Formula; Symmetry; Functional; ΔHf [eV per atom]; lab value
tetragonal MgPt2Ga; P4/mmm, no. 123; r2SCAN; -0.81; -
triclinic KBr4; P-1, no. 2; r²SCAN+rVV10; -0.80; -
monoclinic C7H6CdN4S2; P21/c, no. 14; r²SCAN+rVV10; -0.01; -
tetragonal HfCo2Ni; P4/mmm, no. 123; r2SCAN; -0.23; -
monoclinic CaAu2Ga5; C2/m, no. 12; r2SCAN; -0.35; -
CoRhP; P4/nmm; r2SCAN; -0.60; -
monoclinic La6Ge2AsSe3; C2/m, no. 12; r²SCAN+rVV10; -1.83; -
monoclinic Ni3Ir2B2; C2/m, no. 12; r2SCAN; -0.17; -
triclinic V3MoAl; P-1, no. 2; r2SCAN; -0.15; -
orthorhombic C7H4Cu2N6; P212121, no. 19; r²SCAN+rVV10; 0.15; -
monoclinic CoPt2Se6; C2/m, no. 12; r²SCAN+rVV10; -0.37; -
tetragonal Zr4PdGa; I422, no. 97; r2SCAN; -0.49; -
BaMn(BO3)2; R-3; r²SCAN+U; -2.63; -
trigonal Ba2Sr3Mg4; P-3m1, no. 164; r2SCAN; -0.01; -
hexagonal CaRh3Ga2; P6/mmm, no. 191; r2SCAN; -0.70; -
orthorhombic Ni3Si2; Pnma, no. 62; r2SCAN; -0.47; Ni3Si2 (Cmc21): formation enthalpy = -55.5 kcal/mol, or -0.481 eV/atom (298 K)
trigonal RbTlCdCl6; P312, no. 149; r²SCAN+rVV10; -1.42; -
Pd6Zn; R-3m; r2SCAN; -0.14; -
orthorhombic Sc2NiCuGa4; Amm2, no. 38; r2SCAN; -0.61; -
monoclinic Na2PbUTe4; P2/m, no. 10; r²SCAN+rVV10; -0.96; -
rhombohedral Ag3CuF8; R-3m, no. 166; r2SCAN; -1.47; -
monoclinic Zr2ZnGe2; C2/m, no. 12; r2SCAN; -0.67; -
tetragonal CdNi2F6; P42/mnm, no. 136; r²SCAN+U; -2.34; -
tetragonal Ta4S9Cl8; I4mm, no. 107; r²SCAN+rVV10; -1.18; -
In6Ga8Sn; R-3; r2SCAN; 0.08; -
tetragonal InCrBr2Cl; P4/mmm, no. 123; r²SCAN+U+rVV10; -0.94; -
tetragonal BiAl2Te4; P4/nnc, no. 126; r²SCAN+rVV10; -0.47; -
Ca2Ir2GaSi; P4mm; r2SCAN; -0.80; -
monoclinic SrSnO3; P21/m, no. 11; r2SCAN; -2.33; -
TaPt9Ga2; P4/mmm; r2SCAN; -0.60; -
ScZnGa; P63mc; r2SCAN; -0.62; -
Nd2Mo2O7; I41/a; r²SCAN+U; -2.89; -